First-principles data

Crystal; Space group; Case; Functional; Remark; Formation energy [eV]
In4TeSe2S; Pm; neutral In-on-Te antisite (site 1 of 2), 32-atom cell, from the pure elements; r²SCAN+D3(BJ)-ATM; -; 2.36
W5MoN6; P3m1; V_{N}⁰ defect (site 3 of 6), pure-element reservoirs, 48-atom supercell; HSE06; doubtful: it includes the strain energy of another functional's geometry; 1.29
Al5BN3As3; P3m1; V_{N}⁰ defect (site 1 of 3), pure-element reservoirs, 48-atom supercell; MACE-MPA-0 (machine-learned potential); -; 3.75
K3Au3As2; R-3m; neutral K vacancy (14-fold site), 32-atom cell, from the pure elements; optB88-vdW; doubtful: it includes the strain energy of another functional's geometry; 2.10
Ba3Ti2PbO9; Amm2; neutral Ti vacancy, 30-atom cell, from the pure elements; MACE-MPA-0 (machine-learned potential); -; 13.68
RbIn4; I4/mmm; In_{Rb}⁰ defect, 25-atom supercell, In-rich conditions; r²SCAN+SOC; doubtful: it includes the strain energy of another functional's geometry; 0.32
CoAu2CuSn4; P3m1; V_{Au}⁰ defect (next to 1 Au, 1 Cu and 6 Sn), pure-element reservoirs, 32-atom supercell; rMS-RPBEl; doubtful: it includes the strain energy of another functional's geometry; 0.90
Pd3Au4Cu; C2/m; V_{Pd}⁰ defect (next to 8 Au and 4 Pd), pure-element reservoirs, 32-atom supercell; r²SCAN+SOC; doubtful: it includes the strain energy of another functional's geometry; 1.02
PuH2; Fm-3m; neutral H vacancy, 24-atom cell, H-rich; HSE06; "not the ground state; doubtful: it includes the strain energy of another functional's geometry"; 1.06
Ti4WIn3; P4/mmm; V_{W}⁰ defect, pure-element reservoirs, 32-atom supercell; r2SCAN; -; 1.92
GdAl2Si2; P-3m1; Si_{Al}⁰ defect, pure-element reservoirs, 30-atom supercell; MACE-MPA-0 (machine-learned potential); -; 0.70
HfTi4N4; I4/m; Ti_{Hf}⁰ defect, pure-element reservoirs, 36-atom supercell; r2SCAN; -; -0.26
SnGe9Si2; Cm; V_{Ge}⁰ defect (site 5 of 9), pure-element reservoirs, 36-atom supercell; PBEsol; -; 2.50
TiTaCo4Pt2; Pmm2; V_{Co}⁰ defect (site 3 of 4), pure-element reservoirs, 32-atom supercell; r2SCAN; doubtful; 2.08
ordered Sn0.375Ge0.25Si0.375; P3m1; Ge_{i}⁰ defect, pure-element reservoirs, 32-atom supercell; r2SCAN; doubtful; 3.13
Co5Pt6Ni; Immm; neutral Pt vacancy (next to 6 Co, 2 Ni and 4 Pt), 36-atom cell, from the pure elements; r2SCAN; -; 2.07